Crystal, Case, Method, Remark, Result
amorphous AlF3 (a-AlF3), "ligand transfer F* + B(CH3)3 → CH3* + BF(CH3)2, which hands CH3 to a top Al atom (originally bonded to 5 F), 1.39 nm² cell", r2SCAN+rVV10, one site of one small amorphous model, zero-point correction to the activation barrier (from the adsorbed state) -0.01 eV; zero-point correction to the transition-state energy (relative to the separated reactants) 0.05 eV; zero-point correction to the adsorption energy before reaction 0.06 eV; zero-point correction to the reaction energy (from the separated reactants to the separated products) -0.01 eV
MgCl2(10-14) surface, "ligand transfer Cl* + Hacnac → acnac* + HCl (acnac = 4-iminopent-2-en-2-olate), which hands acnac to a top Mg atom (originally bonded to 5 Cl), 1.56 nm² cell", r2SCAN+rVV10, -, zero-point correction to the activation barrier (from the adsorbed state) -0.13 eV; zero-point correction to the transition-state energy (relative to the separated reactants) -0.09 eV; zero-point correction to the adsorption energy before reaction 0.04 eV
amorphous SiO2 with 4.1 OH per nm², "etch step (*O)3Si(OH) + HF(g) + HF(g) → (*O)2SiF(OH) + *OH + HF(g) (HF breaking the Si-O back bond, with a second HF as the proton's relay), at a site where one Si atom starts bonded to O at 1.60, O at 1.63, O at 1.64, O at 1.64 Å, 1.45 nm² cell", r2SCAN+rVV10, "one patch of a glass that a learned potential made; one site of one small amorphous model; the surface is metastable, as it has a lower form", zero-point correction to the activation barrier (from the adsorbed state) -0.05 eV; zero-point correction to the co-adsorption energy of both molecules before reaction 0.18 eV
"H/Ge(110) surface, H-covered everywhere but the reaction site", "reaction F* + H* → HF(g) (recombinative desorption) at two bonded surface atoms (Ge-F and Sn-H), 1.36 nm² cell", r2SCAN+rVV10, -, zero-point correction to the activation barrier -0.07 eV; zero-point correction to the reaction energy (to the separated products) 0.01 eV
bixbyite In2O3(111) with a bridging hydroxyl coverage of 3.4 OH/nm², "reaction O-H* + Si2Cl6 → O-Si(SiCl3)Cl2* + HCl (first ligand exchange; SiCl3 = trichlorosilyl), 1.78 nm² cell", r2SCAN+rVV10, a more strongly bound state lies off this path; other bonds change too, zero-point correction to the activation barrier (from the adsorbed state) -0.07 eV
TiN(111) with a full monolayer of NH in the next-layer N positions, "reaction N-H* + ZrCl4 → N-ZrCl3* + HCl (first ligand exchange), 0.93 nm² cell", r2SCAN+rVV10, -, zero-point correction to the activation barrier (from the adsorbed state) -0.14 eV; zero-point correction to the transition-state energy (relative to the separated reactants) -0.11 eV; zero-point correction to the adsorption energy before reaction 0.03 eV; zero-point correction to the reaction energy (from the separated reactants to the separated products) -0.11 eV
TiO2 termination of the clean tetragonal SrTiO3(001) surface, "etch step *OH + *OH → *O + H2O(g) (H2O forming from OH and a neighbouring OH; once the site has reacted with 2 HCl), 1.21 nm² cell", r2SCAN+rVV10, the initial surface may have a lower form, zero-point correction to the activation barrier -0.08 eV; zero-point correction to the reaction energy (to the separated products) -0.11 eV
bare nickel (100) facet, "etch step CH3Cl(g) → CH3 (on 2 Ni) + Cl (on 4 Ni) (CH3Cl breaking its C-Cl bond), 0.96 nm² cell", r2SCAN+rVV10, -, zero-point correction to the activation barrier (from the adsorbed state) -0.09 eV; zero-point correction to the transition-state energy (relative to the separated reactants) -0.07 eV; zero-point correction to the adsorption energy before reaction 0.02 eV; zero-point correction to the reaction energy (from the separated reactants to the product) -0.07 eV